Calculated properties

Formula; Space group; Case; Theory; Remark; Maximum zone-center phonon frequency (no LO-TO splitting) [cm^-1]
cobalt chromium sulfide (Co2CrS4); P-42m, no. 111; -; rVV10; without LO-TO splitting; 466
B8 magnesium telluride; -; -; AM05; without LO-TO splitting; 304
strontium silver nitride (Sr6AgN); C2/m, no. 12; -; DFT-LDA; without LO-TO splitting; 304
palladium telluride (PdTe5); P2/m, no. 10; +3.6% shear strain between [100] and [010]; PET-OMAD-S (machine-learned potential); without LO-TO splitting; 163
MnRe3Ga4Si4; I4mm; -1.5% uniaxial strain along [110]; PET-MAD-S 1.6 (machine-learned potential); without LO-TO splitting; 440
RhNiCuAl3; Amm2; -; MACE-MPA-0 (machine-learned potential); without LO-TO splitting; 352
SrCoO6I; P312; -; PBEsol+U; without LO-TO splitting; 693
ordered MgS0.2Se0.8; Immm, no. 71; -; PET-OMAD-S (machine-learned potential); without LO-TO splitting; 302